Calculated properties

optB88-vdW predicts that orthorhombic Ag3Cu2NiSn2 [Amm2, no. 38] has an enthalpy of formation of 0.12 eV/atom.

Experimentally, AlP (F-43m) has a formation enthalpy of -39.8 kcal/mol (298 K). DFT (LDA) predicts that wurtzite AlP [P63mc] has an enthalpy of formation of -0.60 eV/atom.

PET-OMat-S (machine-learned potential) gives rhombohedral ordered Sn0.25Ge0.75Te [R3m, no. 160] an enthalpy of formation of -0.14 eV/atom.

PET-OMat-S (machine-learned potential) gives K4ZnP2 [R-3m] an enthalpy of formation of -0.42 eV/atom.

DFT-PBE gives orthorhombic Fe4TmZn8 [Fmm2, no. 42] an enthalpy of formation of -0.09 eV/atom.

MACE-MPA-0+D3(BJ) (machine-learned potential) predicts that trigonal AlAs3Ga2 [P3m1, no. 156] has an enthalpy of formation of -0.36 eV/atom.

PET-OMat-S (machine-learned potential) gives tetragonal CoMnScZr [P4mm, no. 99] an enthalpy of formation of -0.18 eV/atom.

DFT-PBE predicts that orthorhombic CoSi2Ta [Pmmm, no. 47] has an enthalpy of formation of -0.21 eV/atom.